Calculated properties

Formula  Method  Remark  Energy of the segregated solute minus that at its most stable site in bulk Ru [eV]
W migration along the hcp Ru (10-11)[1-210] symmetric tilt GB  RPBE  the same calculation in r2SCAN missed its lab check  -0.19